With PBE0-D3(BJ)//ωB97X-D3(BJ), we obtain for the reaction AlH2(PH3)(g) + e⁻ → AlH(PH3)⁻(g) + H(g) (remark: not checked against measurements) a thermochemical threshold energy at 0 K of 1.97 eV.
With ωB97M-V//ωB97X-D3(BJ), we obtain for the formation of the C2H4⁺/WOCl4⁻ ion pair in electron collisions with free WOCl4(C2H4) molecules (remark: not checked against measurements) a thermochemical threshold energy at 0 K of 6.67 eV.
Calculations on the gas-phase ion-pair formation e⁻ + RhCp(NMe3) → RhCp⁻ + NMe3⁺ + e⁻ with r2SCAN-D4//ωB97X-D3(BJ) (remark: not checked against measurements) yield a thermochemical threshold energy at 0 K of 7.98 eV.
With PBE0-D3(BJ)//ωB97X-D3(BJ), we obtain for the gas-phase dissociative electron attachment e⁻ + NiHF → NiF + H⁻ (remark: not checked against measurements) a thermochemical threshold energy at 0 K of 2.23 eV.
With ωB97M-V//ωB97X-D3(BJ), we obtain for the InI2⁺ + H + 2e⁻ channel in electron ionization of gaseous InHI2 (remark: not checked against measurements) a thermochemical threshold energy at 0 K of 10.12 eV.
Calculations on the formation of the AlFBr⁺/Br⁻ ion pair in electron collisions with free AlFBr2 molecules with r2SCAN-D4//ωB97X-D3(BJ) (remark: not checked against measurements) yield a thermochemical threshold energy at 0 K of 9.02 eV.
With PBE0-D3(BJ)//ωB97X-D3(BJ), we obtain for the gas-phase ion-pair formation e⁻ + GaH(PH3) → GaH⁻ + PH3⁺ + e⁻ (remark: not checked against measurements) a thermochemical threshold energy at 0 K of 9.83 eV.
Calculations on the gas-phase dissociative electron attachment e⁻ + CH2FCH=CH2 → CH2FCCH2⁻ (as loosely held pieces) + H (parent molecule: 3-fluoropropene) with B2GP-PLYP-D3(BJ)//ωB97X-D3(BJ) (remark: not checked against measurements) yield a thermochemical threshold energy at 0 K of 2.39 eV.
Calculations on the gas-phase dissociative ionization e⁻ + TeH(OSiMe3) → Te(OSiMe3) + H⁺ + 2 e⁻ with B2GP-PLYP-D3(BJ)//ωB97X-D3(BJ) (remark: not checked against measurements) yield a thermochemical threshold energy at 0 K of 16.07 eV.
With CCSD(T)//ωB97X-D3(BJ), we obtain for the gas-phase dissociative ionization e⁻ + SO2Br → SO2 + Br⁺ + 2 e⁻ (remark: not checked against measurements) a thermochemical threshold energy at 0 K of 11.57 eV.
Calculations on the reaction C2H4(g) + e⁻ → CH2⁺(g) + CH2(g) + 2e⁻ (parent molecule: ethylene) with r2SCAN-D4//ωB97X-D3(BJ) yield a thermochemical threshold energy at 0 K of 17.49 eV.
Calculations on the formation of the ZrCl2Br⁺/Cl⁻ ion pair in electron collisions with free ZrCl3Br molecules with B2GP-PLYP-D3(BJ)//ωB97X-D3(BJ) (remark: not checked against measurements) yield a thermochemical threshold energy at 0 K of 9.17 eV.
Calculations on the gas-phase dissociative electron attachment e⁻ + ZnMe(OPh) → Zn(OPh) + CH3⁻ with ωB97M-V//ωB97X-D3(BJ) (remark: not checked against measurements) yield a thermochemical threshold energy at 0 K of 3.23 eV.
Calculations on the gas-phase dissociative electron attachment e⁻ + ZnMe(CH2SiMe3) → Zn(CH2SiMe3)⁻ + CH3 with r2SCAN-D4//ωB97X-D3(BJ) (remark: not checked against measurements) yield a thermochemical threshold energy at 0 K of 1.92 eV.
Calculations on the gas-phase dissociative ionization e⁻ + Hf(NMe2)2(OiPr) → Hf(NMe2)(OiPr) + NMe2⁺ + 2 e⁻ with B2GP-PLYP-D3(BJ)//ωB97X-D3(BJ) (remark: not checked against measurements; a ground state's spin is unsure; the ion is taken intact, though it has a lower isomer) yield a thermochemical threshold energy at 0 K of 12.56 eV.
Calculations on the gas-phase dissociative electron attachment e⁻ + MoCl(CO)5 → MoCl(CO)4⁻ + CO with r2SCAN-D4//ωB97X-D3(BJ) (remark: not checked against measurements) yield a thermochemical threshold energy at 0 K of -2.39 eV.